Task: estimate the GFN1-xTB (tight binding) result for c-boron nitride (under biaxial strain of +2% in the (001) plane, other dimensions fixed).
Answer: frequency of the lowest Γ-point optical mode (negative values denote imaginary frequencies) 956.3 cm⁻¹